DFT results

[HSE06 hybrid DFT] thortveitite (Sc2Si2O7) (C2/m): shortest distance from Si to its first shell of neighbours = 1.609 Å, longest distance from Si to its first shell of neighbours = 1.632 Å
[rVV10] orthorhombic C13H9NSe (P212121), at p = 2 GPa: lowest optical phonon at the zone centre (negative if imaginary) = 28.74 cm⁻¹